Simulation summary

[MACE-MPA-0 (machine-learned potential)] TiTeSe4O12 (#2): atomic volume = 16.2 A^3/atom
[hybrid DFT (HSE06)] chalcopyrite InCuS2, sodium-for-indium substitution (Na_In), 1 in every 10 substituted (remark: doubtful): total magnetic moment per cell = 0.248 Bohr magnetons, maximum site-projected spin moment = 0.016 Bohr magnetons
[rev-vdW-DF2] LaBa2N2 (#12): average DOS within approximately ±0.4 eV of the Fermi level = 0.349 states/eV per atom
[DFT (PBEsol)] P4N3Cl11 (#146), oxygen-for-nitrogen substitution (O_N), 1 in every 6 substituted: substitution energy = -0.94 eV
[DFT-LDA] NiMoSi (#62), (100) surface, 8.9 Å thick film: electron work function = 5.02 eV
[PET-OMat-S (machine-learned potential)] V3C2 (#167), (0001) surface, 9.1 Å thick film: specific surface energy = 3.11 J m-2
[rev-vdW-DF2] Al4HgAg7 (#1), closely spaced impurity pair: average DOS within approximately ±0.4 eV of the Fermi level = 0.264 states/eV per atom
[PET-OMat-S (machine-learned potential)] La6PtSe5 (C2/m) (remark: without LO-TO splitting): maximum zone-center phonon frequency (no LO-TO splitting) = 164 cm^-1
[PBE0@PBE] Zn2CdSe3 (#156): theoretical direct gap Eg,dir = 2.404 eV
[HISS] ordered MoAs0.5P0.5 (#187): average DOS within approximately ±0.4 eV of the Fermi level = 0.332 states/eV per atom
[HISS+SOC] NaBaHgBi (F-43m), (110) surface, 14.1 Å film: ionization potential = 3.30 eV
[DFT (PBEsol)] MgBa2O3 (#15), (001) surface, 12.5 Å thick film: ionization potential = 4.27 eV